Calculated properties

| Formula | Space group | Method | Energy of formation [eV/atom] |
|---|---|---|---|
| K3MgV2F9 | P-3m1 | r2SCAN+U | -3.25 |
| Ba2FeWO6 | R-3m | r2SCAN+U | -2.64 |
| Sr7CaMnTi7O24 | R3m | r2SCAN+U | -3.34 |
| C-type RhP3O9 | Cc | r2SCAN | -2.00 |